DFT results

When the first transition state in the aqueous cleavage of the Si-O bond of Si(OH)3-OH by NH3 (3 further explicit waters, etchant at 1 mol/L, associative path; at this point: Si-N forms) is calculated with B3LYP-D4/C-PCM, the Si(central)–O(leaving) bond length is 1.679 Å, the magnitude of the unstable-mode frequency is 140 cm^-1, the interatomic distance r(Si-N) for the developing bond is 2.493 Å and the entering group–reaction centre–leaving group angle is 175 deg.
We ran B3LYP-D4/C-PCM on the second transition state in the aqueous cleavage of the Si-O bond of SiF3-OSi(CH3)3 (a cluster model of a silylated oxide or low-k film) by HF (3 further explicit waters, etchant at 1 mol/L, associative path; at this point: Si-O forms and 2 H transfers) and found that its Si(central)–O(leaving) bond length is 1.698 Å, its magnitude of the unstable-mode frequency is 63 cm^-1, its interatomic distance r(Si-O) for the developing bond is 2.866 Å and its entering group–reaction centre–leaving group angle is 76 deg.
We ran B3LYP-D4/C-PCM on the second transition state in the aqueous cleavage of the Si-O bond of Si(OSiH3)2(CH3)-OSiH3 (a cluster model of a low-k organosilicate) by water (helped by H2SO4) (3 further explicit waters, etchant at 1 mol/L, its parts already together, associative path; at this point: Si-O breaks and H transfer) and found that its Si(central)–O(leaving) bond length is 2.250 Å and its magnitude of the unstable-mode frequency is 76 cm^-1.
We ran ωB97X-D3(BJ) on the gas-phase protolysis SiH3N(CH3)2 + HCOOH → SiH2(N(CH3)2)(OCHO) + H2 and found that its length of the new silicon–oxygen bond in the first reaction product is 1.71 Å, its Mayer bond order of the first product's new silicon–oxygen bond is 0.99, its Hirshfeld partial charge on the Si atom of the first product is 0.42 e, its d(H–H) of the new bond in the second product is 0.76 Å and its Mayer bond order between the two newly bonded H atoms of the second product is 1.00.
We ran B3LYP-D4/C-PCM on the second transition state in the aqueous cleavage of the Si-O bond of Si(OH)3-OSi(OH)3 (a cluster model of SiO2) by HF2⁻ (no further explicit waters, etchant at 1 mol/L, associative path; at this point: Si-O breaks and H transfer) and found that its Si(central)–O(leaving) bond length is 2.175 Å and its magnitude of the unstable-mode frequency is 152 cm^-1.
We ran B3LYP-D4/C-PCM on the first transition state in the aqueous cleavage of the Si-O bond of Si(OH)-O at a corner of the cube Si8O12, whose other corners bear H (a cluster model of SiO2) by HF (3 further explicit waters, etchant at 1 mol/L, associative path; at this point: Si-F forms) and found that its Si(central)–O(leaving) bond length is 1.633 Å, its magnitude of the unstable-mode frequency is 122 cm^-1, its interatomic distance r(Si-F) for the developing bond is 2.228 Å and its entering group–reaction centre–leaving group angle is 80 deg.
When the first intermediate in the aqueous cleavage of the Si-O bond of Si(OSiH3)2F-OSiH3 (a cluster model of SiO2) by water (helped by ethylenediamine) (3 further explicit waters, etchant at 1 mol/L, associative path; at this point: adduct) is calculated with B3LYP-D4/C-PCM, the Si(central)–O(leaving) bond length is 1.777 Å.
We ran B3LYP-D4/C-PCM on the third transition state in the aqueous cleavage of the Si-O bond of SiF-O at a corner of the cube Si8O12, whose other corners bear H (a cluster model of SiO2) by water (3 further explicit waters, in pure water, associative path; at this point: Si-O breaks and H transfer) and found that its Si(central)–O(leaving) bond length is 1.930 Å and its magnitude of the unstable-mode frequency is 414 cm^-1.